First-principles data

Compound, Symmetry, Case, Functional, Remark, Result
Sc2WRh9, P4/mmm, "Mo substituting for W, substitution level 1/4", r2SCAN+SOC, -, DOS within ~0.4 eV of EF 0.824 states/eV per atom
ZrTa2AlC2, P63/mmc, "Nb substituting for Zr, 1 in 8", HSE06 hybrid DFT, -, DOS within ~0.4 eV of EF 0.243 states/eV per atom
Ti2C (dititanium carbide), I41/amd, "Pb substituting for Ti, substitution level 1/16", vdW-DF3-opt1, -, DOS within ~0.4 eV of EF 0.601 states/eV per atom
NbIr3, Pm-3m, -, PBEsol+SOC, -, DOS within ~0.4 eV of EF 0.454 states/eV per atom
Mg3RuZn8, P3m1, "Cd substituting for Mg (next to 1 Mg, 3 Ru and 12 Zn), substitution level 1/9", GGA-PBEsol, -, DOS within ~0.4 eV of EF 0.251 states/eV per atom
PtPdAgGa, P4mm, "neutral Pt-on-Pd antisite, 32-atom host supercell", HSE06 hybrid DFT, -, DOS within ~0.4 eV of EF 0.204 states/eV per atom
Ti3Cu2Ga, P4/mmm, "Hg substituting for Ga, 1 in 4", HISS, -, DOS within ~0.4 eV of EF 0.740 states/eV per atom
La2CuO4, Cmce, "Ir substituting for Cu, 1 in 4", r2SCAN+SOC, -, DOS within ~0.4 eV of EF 0.115 states/eV per atom
CaRu2Zn2B, P4/mmm, "neutral missing B atom, 24-atom host supercell", GGA-PBEsol, -, DOS within ~0.4 eV of EF 0.819 states/eV per atom
MoCoRhCu, I-4m2, -, r2SCAN meta-GGA, -, DOS within ~0.4 eV of EF 0.661 states/eV per atom; GH 99.86 GPa; Hill Young's modulus EH 265.5 GPa; formation energy referenced to the I4/mmm phases of MoRh2Cu and MoCo2Cu 20.45 meV atom⁻¹; Poisson's ratio νH in the Hill approximation 0.329; longitudinal acoustic velocity (polycrystalline average) 6.103 km/s
MgNb2Ir2, P4/mbm, "Hf substituting for Nb, substitution level 1/12", HISS, -, DOS within ~0.4 eV of EF 0.338 states/eV per atom
WCoPt, Imm2, -, vdW-DF2, -, DOS within ~0.4 eV of EF 0.877 states/eV per atom
Y2CoIr2Rh, C2/m, -, GGA-PBEsol, -, DOS within ~0.4 eV of EF 0.940 states/eV per atom; GH 78.00 GPa; Hill Young's modulus EH 205.8 GPa; highest phonon frequency at q = 0 for the cell used in the calculation 253.6 cm⁻¹; formation energy referenced to the R-3m phases of Y2Ir3Rh and Y2Co3Rh -32.75 meV atom⁻¹; Poisson's ratio νH in the Hill approximation 0.319
Cu5Al11, P4mm, "Cd substituting for Al (site 7 of 7), 9.09% Cd substitution", r2SCAN meta-GGA, -, DOS within ~0.4 eV of EF 0.330 states/eV per atom
SnSi5C3Ge3, Pmm2, -, MS-PBEl, -, DOS within ~0.4 eV of EF 0.079 states/eV per atom
Ir3Ge7-type molybdenum antimonide, -, "W substituting for Mo, 16.7% W substitution", GGA-PBEsol, -, DOS within ~0.4 eV of EF 0.822 states/eV per atom
Cu3Au-type Ni3Sn, -, "Ir substituting for Ni, 8.33% Ir substitution", HSE06 hybrid DFT, -, DOS within ~0.4 eV of EF 0.506 states/eV per atom
BaCaLa, P4/nmm, "neutral missing La atom, 24-atom host supercell", r2SCAN meta-GGA, -, DOS within ~0.4 eV of EF 1.391 states/eV per atom
Zr2MoFe3, R-3m, -, r2SCAN+rVV10, -, DOS within ~0.4 eV of EF 0.709 states/eV per atom; largest atomic spin magnetic moment 2.517 μ_B
TiMo3Si2C6, P3m1, "Nb substituting for Ti, substitution level 1/4", HSE06 hybrid DFT, -, DOS within ~0.4 eV of EF 0.313 states/eV per atom
HfRh6Al5, C2/m, "neutral Hf-on-Al antisite (site 2 of 3), 36-atom host supercell", v2-sregTM, -, DOS within ~0.4 eV of EF 0.435 states/eV per atom
Co3Si, P63/mmc, "Ir substituting for Si, 1 in 6", r2SCAN meta-GGA, -, DOS within ~0.4 eV of EF 1.195 states/eV per atom
BaCoGa6, P4/mmm, -, GGA-PBEsol, -, DOS within ~0.4 eV of EF 0.504 states/eV per atom
CaCoMnGe2, I-4m2, "neutral Ge-on-Mn antisite, 25-atom host supercell", r2SCAN meta-GGA, "doubtful: the run may have ended in a false, metastable or unconverged electronic or spin state", DOS within ~0.4 eV of EF 0.554 states/eV per atom; spin polarization P close to the Fermi level -20.27 %; total spin magnetic moment of the cell 20.19 μ_B